First-principles data

Q: What does r2SCAN+D3(BJ)-ATM give for Ti2HfSiC4 in P3m1, No. 156 (biaxially strained by -0.8% in the (0001) plane) (remark: doubtful)?
A: The mean electronic relative permittivity is 14.35 and the long-wavelength refractive index (mean over directions) is 3.789.

Task: estimate the r2SCAN+D3(BJ) result for Ga2CdSe2Te2 in C2, No. 5.
Answer: mean electronic relative permittivity 7.686 and long-wavelength refractive index (mean over directions) 2.772

Task: estimate the r²SCAN result for Ba5P4 in Cmce (+3% biaxial strain in the (001) plane).
Answer: mean electronic relative permittivity 8.019 and long-wavelength refractive index (mean over directions) 2.832

Task: estimate the r2SCAN+D3(BJ) result for Sr2Au2AsPO8 in Amm2.
Answer: mean electronic relative permittivity 3.697 and long-wavelength refractive index (mean over directions) 1.923

Q: What does PBEsol give for AlInGa2P3As in Cm (remark: doubtful)?
A: The mean electronic relative permittivity is 10.78 and the long-wavelength refractive index (mean over directions) is 3.283.

Q: What does PBEsol give for TaLa2NaS4O2 in P1, No. 1?
A: The mean electronic relative permittivity is 6.719 and the long-wavelength refractive index (mean over directions) is 2.592.

Q: What does PBEsol give for YAcRb2Te3S in Pm, No. 6?
A: The mean electronic relative permittivity is 5.969 and the long-wavelength refractive index (mean over directions) is 2.443.

Q: What does PBEsol give for TiCs2IBr4Cl in I4mm, No. 107 (remark: doubtful)?
A: The mean electronic relative permittivity is 4.318 and the long-wavelength refractive index (mean over directions) is 2.078.

Q: What does PBEsol give for half-Heusler CoVGe (remark: doubtful)?
A: The mean electronic relative permittivity is 28.00, the mean lattice thermal conductivity at 300 K is 29.79 W/(m K), the mean lattice thermal conductivity at 300 K with a single isotope of each element is 31.52 W/(m K) and the long-wavelength refractive index (mean over directions) is 5.292.

Measurements on ZrCaSi2O7 (C2) find a refractive index of 1.736 (gittinsite, at 589 nm).
Task: estimate the r2SCAN+D3(BJ)-ATM result for gittinsite (ZrCaSi2O7).
Answer: mean electronic relative permittivity 3.171 and long-wavelength refractive index (mean over directions) 1.781

Task: estimate the PBEsol result for ZrHfPbCaO6 in Cm, No. 8.
Answer: mean electronic relative permittivity 5.542 and long-wavelength refractive index (mean over directions) 2.354

Task: estimate the HLE16 result for InLuRbFrI6 in F-43m, No. 216.
Answer: mean electronic relative permittivity 3.174, long-wavelength refractive index (mean over directions) 1.782 and birefringence (extraordinary less ordinary index) 0.000